First-principles data

Crystal  Space group  System  Theory  Result
Au (gold)  -  -  revPBE  DOS within ~0.2 eV of E_F 0.281 states/eV per atom; Fermi-surface average of v_F 13.52 10⁵ m/s
NbS₂ (niobium(IV) sulfide)  -  ultrathin sheet, on the lattice of NbSe2  PBEsol  electron work function 6.2 eV
WTi₂  #139  +1.5% biaxial strain in the (001) plane  PBEsol  mean atomic volume 16 Å³/atom
SnZn₄O₅  #160  -  PBE  mean atomic volume 14 Å³/atom